## Rb₂MgMnF₆ (Fm-3m, No. 225), neutral lithium interstitial, 40 atoms/cell
r2SCANh results
remark: doubtful: the moment doesn't fit the electron count, so bands are partly filled on this k-mesh
computed widest band gap in the vicinity of the Fermi level: 4.413 eV
computed energy gap between occupied and unoccupied states: 0.000 eV
total magnetic moment per cell: 19.25 μ_B
highest spin magnetic moment among all atomic sites: 4.333 μ_B

## ordered Mg₀.₂Hg₀.₄Zn₀.₄S (R3m, No. 160)
HSE results
computed widest band gap in the vicinity of the Fermi level: 1.688 eV
computed energy gap between occupied and unoccupied states: 1.688 eV

## VSbO₅ (C2/c, No. 15), substitutional bismuth on the antimony site, site fraction 1/4
EV93 results
computed widest band gap in the vicinity of the Fermi level: 1.543 eV
computed energy gap between occupied and unoccupied states: 1.543 eV

## InO (I4/mmm, No. 139), substitutional lead on the indium site, 10% Pb-doped
HSE results
remark: doubtful: the moment doesn't fit the electron count, so bands are partly filled on this k-mesh
computed widest band gap in the vicinity of the Fermi level: 0.596 eV
computed energy gap between occupied and unoccupied states: 0.000 eV
total magnetic moment per cell: 0.750 μ_B
highest spin magnetic moment among all atomic sites: 0.221 μ_B